| Compound | Space group | Method | Energy of exfoliation [meV/Å²] | Exfoliation energy E_exf [meV/atom] | Φ_monolayer [eV] | Monolayer thickness between outermost atomic centers [Å] | Monolayer strain on release from the crystal [%] |
|---|---|---|---|---|---|---|---|
| Ta2PdSe5 | Cmcm | r²SCAN+rVV10 | 20.6 | 73 | 5.16 | 4.72 | 0.0 |